Calculated properties

Cs2NbSeCl5 [I4mm], Te substituting for Se, 1 in 4
functional: HSE06 hybrid DFT
calculated widest DOS gap near the Fermi level E_F: 2.260 eV
calculated highest occupied to lowest unoccupied eigenvalue gap: 2.260 eV